Simulation summary

HSE06 run on TiMoGe2Si2 in Amm2, +2% uniaxial strain along [001] finished: calculated band gap = 0.00 eV
PBEsol run on Ti₂Hf₂O in P4/mmm, tetragonal, under uniaxial strain of +1% in the [110] direction finished: lowest optical phonon frequency at Γ (imaginary shown as negative) = 128.2 1/cm